## CuLuO₃ (P-1, #2)
r2SCAN+U+rVV10 results
net moment: 0.00 μB/atom

## As₃CuK₃LiSi(120) (P2₁/m, #11)
r2SCAN+rVV10 results
surface energy: 0.50 J/m2

## pyrochlore lanthanum hafnate
DFT-HSE06 results
net moment: 0.00 μB/atom

## KPrSe₃Sn (P3m1, #156)
at 0 K, r2SCAN+rVV10 results
largest clamped Pockels coefficient r: 9.66 pm/V
largest clamped n³r: 171.2 pm/V
clamped n³r over the permittivity along the field in the best direction: 9.61 pm/V

## cesium perrhenate (CsReO₄) (R3, #146)
PBE0, of the electrons alone, at long wavelengths results
birefringence: 0.008
refractive index: 1.511

## NaCu3HfSe4 (P-43m), temperature: 300
Boltzmann equation in PET-MAD, on a structure that the potential relaxed and DFT didn't results
mean lattice thermal conductivity at 300 K by the Boltzmann equation in a learned potential: 1.05 W/(m K)
lattice thermal conductivity in its best direction at 300 K by the Boltzmann equation in a learned potential: 1.05 W/(m K)
lattice thermal conductivity in its worst direction at 300 K by the Boltzmann equation in a learned potential: 1.05 W/(m K)
ratio of the best direction's lattice thermal conductivity to the worst's at 300 K by the Boltzmann equation in a learned potential: 1.00
mean lattice thermal conductivity with one isotope of each element at 300 K by the Boltzmann equation in a learned potential: 1.05 W/(m K)
mean width of the phonons, as a share of their frequency, at 300 K by the Boltzmann equation in a learned potential: 6.46 %

## As₃Sc₄Se (Pm-3m, #221)
DFT-r2SCAN results
theoretical band gap: 0.00 eV

## CuMgSn (F-43m, #216), wavelength: 633, thickness: 10
DFT-PBEsol results
redness a*: -3
yellowness b*: -31
chroma C*: 31
share of sunlight that a flat surface absorbs: 33 %
transmittance of daylight through a film 10 nm thick: 41 %
width of the hyperbolic range of photon energy: 0.00 eV

## Ir₃OTa₅ (P6₃/mcm, #193)
DFT-r2SCAN results
energy of formation: -0.93 eV/atom

## Cu₁₄GaGe (Amm2, #38)
isotropic Eliashberg theory in r2SCAN results
superconducting temperature by isotropic Eliashberg theory: 0.0 K

## CrO₈RbTiV₂ (Cm, #8)
DFT-r2SCAN results
density: 4.65 g/cm³
energy above competing phases: 24 meV/atom
cohesive energy: 5.87 eV/atom

## monoclinic GaAlO3 (C2/m)
r2SCAN, averaged at 300 K, over all directions results
mean hole mass: 3.49 mₑ